DFT results

the Wannier-Mott model (on r2SCAN's masses and permittivity) gives ClGaSe (#164) a Wannier-Mott exciton binding energy of 0.099 eV and a Wannier-Mott exciton radius of 15.8 Å.
r²SCAN predicts that BeGaAsTe (P3m1) has an electronic part of the relative permittivity at the r²SCAN level of 8.99.
r²SCAN predicts that a (111) slab of O7Sc2Ti2 (#12) has a surface energy per unit area of 1.0 J/m^2.
r2SCAN+rVV10 predicts that a (110) slab of FLa3N4Ru (#140) has a surface energy per unit area of 1.3 J/m^2.
r²SCAN predicts that BaLi2Te6Y4 (#160) has a calculated band-gap energy of 0.0 eV.
r²SCAN predicts that GeMnO4 (#31) has a net spin moment of 0.0 μB/atom.
r²SCAN gives a (0001) slab of Co2Pd3 (#166) a surface energy per unit area of 1.4 J/m^2.
rev-vdW-DF2 predicts that FH3INSn (#1) has a density of 3.85 g/cm³ and an energy above the lowest-energy combination of other phases of 11 meV/atom.
HSE06+D3 predicts that KO2 (potassium dioxide) (#64) has a calculated min. direct gap of 2.48 eV, a density of 2.20 g/cm³ and an energy above the lowest-energy combination of other phases of -108 meV/atom. As measured, KO2 (I4/mmm) has a density of 2.14 g/cm³.
Boltzmann equation in PET-MAD, on a structure that the potential relaxed and DFT didn't gives Cu2O9Sr6 (#55) (temperature: 300) an average κL at 300 K (MLIP, BTE) of 3.40 W m⁻¹ K⁻¹, a lattice contribution to the thermal conductivity at 300 K, maximum over all directions (Boltzmann transport, machine-learnt potential) of 3.72 W m⁻¹ K⁻¹, a lattice thermal conductivity along the least conductive direction at 300 K (BTE, machine-learned potential) of 3.18 W m⁻¹ K⁻¹, a κL,max/κL,min at 300 K (MLIP, BTE) of 1.17, a MLIP-BTE average κ_lat at 300 K with no isotope scattering of 3.42 W m⁻¹ K⁻¹ and an average phonon broadening relative to mode frequency at 300 K from the BTE with a machine-learning force field of 3.51 %.
r2SCAN+rVV10 predicts that the (102) surface of chalcopyrite CdSnAs2 (I-42d) has a surface energy per unit area of 0.7 J/m^2.
r2SCANh gives B24C4MgYb (#44) a calculated band-gap energy of 0.9 eV.
r²SCAN predicts that a (100) slab of ErGa6 (#125) has an electron work function of 4.1 eV.
HSE gives In4S3 (#12) a calculated min. direct gap of 1.21 eV.
r2SCAN+rVV10 gives CuGaHg2MgTe5 (#20) (temperature: 300) a lattice contribution to the thermal conductivity at 300 K, maximized over direction (Boltzmann equation, r2SCAN functional) of 0.94 W m⁻¹ K⁻¹, an isotropic average of the lattice thermal conductivity tensor at 300 K without isotopic disorder (phonon Boltzmann equation, r2SCAN meta-GGA) of 0.78 W m⁻¹ K⁻¹, a four-phonon contribution to the total scattering rate of heat-carrying phonons at 300 K (dispersion-corrected r2SCAN) of 29 %, a phonon mean free path at 50% cumulative lattice thermal conductivity at 300 K (BTE, r2SCAN) of 8.9 nm, a lattice thermal conductivity along the a axis at 300 K from the Boltzmann transport equation with r2SCAN of 0.82 W m⁻¹ K⁻¹ and a κL along b at 300 K (r2SCAN, phonon BTE) of 0.55 W m⁻¹ K⁻¹.
r²SCAN predicts that ScGe2 (scandium digermanide) (#63) has a density of 5.72 g/cm³, an energy above the lowest-energy combination of other phases of 21 meV/atom, a cohesive energy (E_coh) of 4.50 eV atom⁻¹ and a total DOS at the Fermi energy of 0.37 per eV per atom.
r²SCAN gives ordered Er5BiPtSn3.5Ge1.5O21 (#12) a volume of 12 Å³/atom.
r²SCAN predicts that B2C2OTi4 (#164) has a r2SCAN resistivity of a square wire of width 8 nm at 300 K of 26.8 micro-ohm cm.
optB86b-vdW predicts that AsSn4 (#166) has a formation energy per atom of 0.0 eV atom⁻¹.
fully quasi-harmonic phonons in HSE06 (with r2SCAN's k-mesh correction) gives B2 nickel monoaluminide a directionally averaged coefficient of linear thermal expansion at 300 K from HSE06 within the full quasiharmonic approximation of 13.1 ×10⁻⁶ K⁻¹. In the lab, it shows a linear thermal expansion coefficient of 15 10⁻⁶/K.
Boltzmann equation in r2SCAN+U, with Al's mass set to 52 predicts that AlB2CrO6 (#148) (temperature: 300, mass of: Al, mass: 52.0) (remark: without scattering by spins) has a κph along b (300 K, Peierls–Boltzmann equation, r²SCAN+U, mass substitution on one element) of 36.13 W m⁻¹ K⁻¹ and a c-axis lattice thermal conductivity at 300 K from the Boltzmann transport equation in r2SCAN+U with the atomic mass of one element modified of 31.44 W m⁻¹ K⁻¹.
r²SCAN gives a (021) slab of AlIrTa (#63) an electron work function of 4.2 eV.
Boltzmann equation in PET-MAD, on a structure that the potential relaxed and DFT didn't predicts that Ba7Cs2O16 (#2) (temperature: 300) has an average κL at 300 K (MLIP, BTE) of 1.53 W m⁻¹ K⁻¹, a lattice contribution to the thermal conductivity at 300 K, maximum over all directions (Boltzmann transport, machine-learnt potential) of 1.71 W m⁻¹ K⁻¹, a lattice thermal conductivity along the least conductive direction at 300 K (BTE, machine-learned potential) of 1.37 W m⁻¹ K⁻¹, a κL,max/κL,min at 300 K (MLIP, BTE) of 1.24, a MLIP-BTE average κ_lat at 300 K with no isotope scattering of 1.53 W m⁻¹ K⁻¹ and an average phonon broadening relative to mode frequency at 300 K from the BTE with a machine-learning force field of 6.45 %.
r²SCAN predicts that Au18Ba5La6Mg16Sr2Te13 (#123) has a volume of 27 Å³/atom.
r2SCAN+rVV10 predicts that a (01-12) slab of LuScO3 (lutetium scandate) (#148) has a surface energy per unit area of 1.5 J/m^2.
r²SCAN predicts that GeNaTe2 (#10) has a density of 4.41 g/cm³, an energy above the lowest-energy combination of other phases of 15 meV/atom, a cohesive energy (E_coh) of 2.89 eV atom⁻¹ and a total DOS at the Fermi energy of 0.03 per eV per atom.
an independent-particle absorption spectrum (r2SCAN+U, shifted to HSE06's gap) gives CrVO4 (Pmn21) (gap: HSE06, wavelength: 193, thickness: 500) a calculated absorption onset offset E_onset − Eg of 0.27 eV, a refractive index at 193 nm of 2.21 and a Δn(193 nm) of 0.310.
r²SCAN gives B2O3 (boron trioxide) (#41) a density of 3.15 g/cm³, an energy above the lowest-energy combination of other phases of 28 meV/atom and a cohesive energy (E_coh) of 6.70 eV atom⁻¹. In experiments on B2O3 (amorphous), the density is 1.83 g/cm³ (vitreous, approximate). In experiments on B2O3 (phase not stated), the cohesive energy is 3145.7 kJ/mol (298.15 K, enthalpy of atomisation at 298 K).
r2SCAN with the gap of HSE06, with independent particles predicts that Ge2LaMoN7Th (#35) has a k_film(532 nm) of 0.00 and an optical constant n of the film at a wavelength of 532 nm of 2.73.
r²SCAN predicts that Ba5ZrNb3O13 (I4mm) has a volume of 15 Å³/atom.
r2SCAN+rVV10 predicts that TaWAs2 (P-6m2) has a formation energy per atom of -0.3 eV atom⁻¹.
r²SCAN gives a (101) slab of Al2PtRu (#123) a surface energy per unit area of 2.3 J/m^2.